| Formula | Symmetry | Theory | Result |
|---|---|---|---|
| Ni2Rh5Fe | I4/mmm | PET-OMat-S (machine-learned potential) | Hill shear modulus 120.4 GPa; Hill-averaged Young's modulus 299.6 GPa; elastic stiffness constant C11 308.0 GPa; elastic stiffness constant C12 135.4 GPa; elastic stiffness constant C13 145.7 GPa; elastic stiffness constant C33 290.0 GPa |
| SnZn2Nb | P4/mmm | DFT-PBEsol | elastic stiffness constant C13 86.29 GPa; elastic stiffness constant C33 185.8 GPa; elastic stiffness constant C44 72.59 GPa; Poisson's ratio (Hill) 0.330 |